{"compound": "Zr2GeSiO8", "space_group": "P-4m2", "system": "neutral Ge-on-Zr antisite, 24-atom cell, from the pure elements", "method": "r²SCAN", "remark": "doubtful: it includes the strain energy of another functional's geometry", "energy of formation [eV]": 6.22}
{"compound": "PtHfSe4", "space_group": "P-3m1, no. 164", "system": "neutral Hf vacancy defect (Vac_Hf), 24-atom cell, from the pure elements", "method": "rev-vdW-DF2", "energy of formation [eV]": 6.32}
{"compound": "Ga3Pd2La", "space_group": "P6/mmm, no. 191", "system": "neutral Ga interstitial (Ga_i), 36-atom cell, from the pure elements", "method": "r²SCAN", "remark": "doubtful: it includes the strain energy of another functional's geometry", "energy of formation [eV]": 1.78}
{"compound": "AlScCS", "space_group": "Pmm2, no. 25", "system": "neutral Sc vacancy defect (Vac_Sc), 32-atom cell, from the pure elements", "method": "PBEsol", "remark": "doubtful: it includes the strain energy of another functional's geometry", "energy of formation [eV]": 6.11}